amorphous ternary oxide containing gallium and zinc in a mole ratio of 2 to 1, O atom (bonded to 3 Ga at 1.81 to 1.92 Å), defect-free, melt-quenched sample 7 by r2SCAN with semicore states (remark: such values missed their lab check; a learned potential made the glass) -> nuclear quadrupole coupling constant C_Q of ¹⁷O 5.32 MHz
amorphous In-Ga oxide (In:Ga = 1:5), O atom (bonded to 3 Ga at 1.82 to 1.89 Å) (the higher in coupling of 2 such), defect-free, quenched sample 8 by r2SCAN with semicore states (remark: such values missed their lab check; a learned potential made the glass) -> nuclear quadrupole coupling constant C_Q of ¹⁷O 6.09 MHz
amorphous oxide with a metal composition of In:Ga:Zn = 2:3:1, O atom (bonded to 1 In and 1 Ga at 1.79 to 2.01 Å), defect-free, melt-quenched sample 6 by LAK on r2SCAN geometries (remark: such values missed their lab check; a learned potential made the glass) -> nuclear quadrupole coupling constant C_Q of ¹⁷O -5.87 MHz
amorphous In-Ga oxide (In:Ga = 3:1), O atom (bonded to 2 In and 1 Ga at 1.81 to 2.18 Å), defect-free, quenched sample 8 by r2SCAN with semicore states (remark: such values missed their lab check; a learned potential made the glass) -> nuclear quadrupole coupling constant C_Q of ¹⁷O 2.97 MHz
amorphous In-Zn oxide (In:Zn = 5:1), O atom (bonded to 4 In at 2.09 to 2.49 Å) (the higher in coupling of 2 such), defect-free, quenched sample 3 by LAK on r2SCAN geometries (remark: such values missed their lab check; a learned potential made the glass) -> nuclear quadrupole coupling constant C_Q of ¹⁷O 1.57 MHz
amorphous oxide with a metal composition of In:Ga:Zn = 3:2:1, O atom (bonded to 3 In; 3.25 Å from the defect) at interstitial H (charge +1; as a hydroxyl; nearest metals Ga at 2.5 Å, In at 2.6 Å, In at 2.8 Å, In at 3.1 Å and In at 3.3 Å) by LAK on r2SCAN geometries (remark: such values missed their lab check; a learned potential made the glass) -> nuclear quadrupole coupling constant C_Q of ¹⁷O 5.29 MHz
amorphous oxide with a metal composition of In:Ga:Zn = 10:1:1, O atom (bonded to 1 In and 3 Zn; to 2 In and 2 Zn without the defect; 3.12 Å from the defect) at an O vacancy holding one H (charge -1; as H on metal; the missing O was bonded to 4 In; nearest metals In at 2.0 Å, In at 2.4 Å, Zn at 2.6 Å, In at 2.8 Å and In at 2.8 Å) by LAK on r2SCAN geometries (remark: such values missed their lab check; a learned potential made the glass; it may ionize in a larger cell; metals trap two of the electrons, and in HSE06 such forms are almost never as stable as charge +1; includes a lasting rearrangement of the glass) -> nuclear quadrupole coupling constant C_Q of ¹⁷O -0.67 MHz
amorphous ternary oxide containing indium and zinc in a mole ratio of 2 to 1, O atom (bonded to 2 In and 2 Zn at 1.98 to 2.26 Å), defect-free, melt-quenched sample 6 by LAK on r2SCAN geometries (remark: such values missed their lab check; a learned potential made the glass) -> nuclear quadrupole coupling constant C_Q of ¹⁷O -3.44 MHz
amorphous In-Ga oxide (In:Ga = 2:1), O atom (bonded to 3 In at 2.09 to 2.15 Å), defect-free, quenched sample 6 by LAK on r2SCAN geometries (remark: such values missed their lab check; a learned potential made the glass) -> nuclear quadrupole coupling constant C_Q of ¹⁷O 4.17 MHz
amorphous ternary oxide containing gallium and zinc in a mole ratio of 1 to 1, O atom (bonded to 2 Ga and 1 Zn at 1.83 to 1.90 Å), defect-free, melt-quenched sample 4 by r2SCAN with semicore states (remark: such values missed their lab check; a learned potential made the glass) -> nuclear quadrupole coupling constant C_Q of ¹⁷O 5.07 MHz
amorphous In-Ga oxide (In:Ga = 1:2), O atom (bonded to 1 In and 2 Ga; 3.01 Å from the defect) at an O vacancy (charge +2; the missing O was bonded to 3 Ga; nearest metals Ga at 2.1 Å, Ga at 2.4 Å, Ga at 2.5 Å, In at 3.2 Å and Ga at 3.3 Å) by r²SCAN (remark: such values missed their lab check; a learned potential made the glass) -> nuclear quadrupole coupling constant C_Q of ¹⁷O 4.37 MHz, η_Q 0.50
a-InGaZnO4 obtained at a quenching rate of 3 K ps⁻¹, O atom (of a hydroxyl; neighbours In at 2.14 Å (which has 5 O), In at 2.25 Å (5 O); H at 0.979 Å; 0.98 Å from the defect) at interstitial H (charge +1; as a hydroxyl; nearest metals In at 2.6 Å, In at 2.6 Å, In at 2.6 Å, Zn at 2.7 Å and Zn at 3.0 Å) by HSE06 on r2SCAN geometries (remark: such values missed their lab check; a learned potential made the glass) -> nuclear quadrupole coupling constant C_Q of ¹⁷O -5.41 MHz, η_Q 0.51
amorphous In-Ga-Zn oxide (In:Ga:Zn = 1:4:1), O atom (bonded to 3 Ga; 3.94 Å from the defect) at interstitial H (charge +1; as a hydroxyl; nearest metals Zn at 2.4 Å, Ga at 2.6 Å, In at 2.7 Å, Ga at 2.9 Å and Ga at 3.3 Å) by HSE06 on r2SCAN geometries (remark: such values missed their lab check; a learned potential made the glass) -> nuclear quadrupole coupling constant C_Q of ¹⁷O 5.11 MHz
amorphous ternary oxide containing indium and zinc in a mole ratio of 1 to 1, O atom (bonded to 2 In and 2 Zn; 3.84 Å from the defect) (the higher in coupling of 2 such) at an O vacancy holding two H (charge +2; as one H on metal and a hydroxyl; the missing O was bonded to 3 In; nearest metals In at 1.9 Å, In at 2.3 Å, In at 2.7 Å, Zn at 3.3 Å and Zn at 3.4 Å) by HSE06 on r2SCAN geometries (remark: such values missed their lab check; a learned potential made the glass; includes a lasting rearrangement of the glass) -> nuclear quadrupole coupling constant C_Q of ¹⁷O 3.05 MHz
amorphous In-Zn oxide (In:Zn = 1:2), O atom (bonded to 1 In and 3 Zn; 2.73 Å from the defect) at interstitial H (charge -1; as a hydroxyl; nearest metals Zn at 2.7 Å, In at 2.7 Å, Zn at 2.8 Å, Zn at 3.1 Å and Zn at 3.1 Å) by HSE06 on r2SCAN geometries (remark: such values missed their lab check; a learned potential made the glass; it may ionize in a larger cell; metals trap two of the electrons, and in HSE06 such forms are almost never as stable as charge +1; includes a lasting rearrangement of the glass) -> nuclear quadrupole coupling constant C_Q of ¹⁷O 3.30 MHz
amorphous ternary oxide containing indium and gallium in a mole ratio of 1 to 1, O atom (bonded to 3 In and 1 Ga; 3.53 Å from the defect) at interstitial H (charge -1; as H on metal; nearest metals Ga at 1.5 Å, Ga at 2.6 Å, Ga at 2.9 Å, In at 2.9 Å and Ga at 3.0 Å) by r²SCAN (remark: such values missed their lab check; a learned potential made the glass; usually not the lowest form at this charge; includes a lasting rearrangement of the glass) -> nuclear quadrupole coupling constant C_Q of ¹⁷O 3.92 MHz, η_Q 0.67
amorphous ternary oxide containing gallium and zinc in a mole ratio of 5 to 1, O atom (bonded to 2 Ga and 1 Zn; 3.82 Å from the defect) at interstitial H (charge -1; as a hydroxyl; nearest metals Ga at 2.3 Å, Ga at 2.5 Å, Ga at 2.6 Å, Zn at 2.7 Å and Ga at 2.9 Å) by HSE06 on r2SCAN geometries (remark: such values missed their lab check; a learned potential made the glass; metals trap two of the electrons) -> nuclear quadrupole coupling constant C_Q of ¹⁷O 5.16 MHz
amorphous oxide with a metal composition of In:Ga:Zn = 1:3:6, O atom (bonded to 1 Ga and 2 Zn; 2.80 Å from the defect) at interstitial H (charge -1; as H on metal; nearest metals Zn at 1.7 Å, Zn at 1.8 Å, Zn at 1.9 Å, Zn at 2.4 Å and Ga at 3.1 Å) by HSE06 on r2SCAN geometries (remark: such values missed their lab check; a learned potential made the glass; usually not the lowest form at this charge; includes a lasting rearrangement of the glass) -> nuclear quadrupole coupling constant C_Q of ¹⁷O 5.18 MHz
amorphous oxide with a metal composition of In:Ga:Zn = 3:1:1, O atom (bonded to 2 In, 1 Ga and 1 Zn; 3.99 Å from the defect) at interstitial H (charge -1; as a hydroxyl; nearest metals In at 2.7 Å, In at 2.7 Å, In at 2.7 Å, In at 2.8 Å and Ga at 3.1 Å) by LAK on r2SCAN geometries (remark: such values missed their lab check; a learned potential made the glass; metals trap two of the electrons, and in HSE06 such forms are almost never as stable as charge +1; includes a lasting rearrangement of the glass) -> nuclear quadrupole coupling constant C_Q of ¹⁷O 1.45 MHz
amorphous Ga2O3, O atom (bonded to 3 Ga; 2.61 Å from the defect) at an O vacancy with one H 2.5 Å away (charge -1; as H on metal; the missing O was bonded to 3 Ga; the metals nearest to the vacant site are Ga at 1.1 Å, Ga at 1.6 Å, Ga at 2.5 Å, Ga at 3.1 Å and Ga at 3.4 Å) by HSE06 on r2SCAN geometries (remark: such values missed their lab check; a learned potential made the glass; metals trap two of the electrons) -> nuclear quadrupole coupling constant C_Q of ¹⁷O 5.69 MHz
amorphous In-Zn oxide (In:Zn = 1:3), O atom (bonded to 4 Zn; 3.87 Å from the defect) at interstitial H (charge +1; as a hydroxyl; nearest metals Zn at 2.3 Å, Zn at 2.4 Å, In at 2.6 Å, In at 2.8 Å and In at 2.9 Å) by r²SCAN (remark: such values missed their lab check; a learned potential made the glass) -> nuclear quadrupole coupling constant C_Q of ¹⁷O 3.45 MHz, η_Q 0.49
amorphous In-Ga-Zn oxide (In:Ga:Zn = 5:1:3), O atom (bonded to 4 In at 2.09 to 2.29 Å) (the higher in coupling of 2 such), defect-free, quenched sample 6 by r2SCAN with semicore states (remark: such values missed their lab check; a learned potential made the glass) -> nuclear quadrupole coupling constant C_Q of ¹⁷O 2.34 MHz
amorphous Ga-Zn oxide (Ga:Zn = 1:2), O atom (bonded to 4 Zn at 1.87 to 2.11 Å), defect-free, quenched sample 4 by r2SCAN with semicore states (remark: such values missed their lab check; a learned potential made the glass) -> nuclear quadrupole coupling constant C_Q of ¹⁷O 2.67 MHz